Calculated properties

Crystal & Theory & Remark & Ag_Cu defect formation energy with chemical potentials from solid Ag and solid Cu [eV] \\
\hline
Ag in place of one Cu atom 3.7 Å below the Cu(110) surface & BEEF-vdW on rescaled rev-vdW-DF2 geometries & the same calculation in rev-vdW-DF2 missed its lab check on pure metals & 0.44 \\